Calculated properties

With GGA-PBEsol, we obtain for a neutral As-on-Ta antisite (next to 2 As and 4 P) in Ta2AsP in Imm2 (36-atom cell, from the pure elements) (remark: doubtful: it includes the strain energy of another functional's geometry) an E_form of 3.57 eV.